Computed values

orthorhombic Ru₂Os₁₀B₁₅ [Cmcm, no. 63] | r²SCAN | formation energy -0.3 eV per atom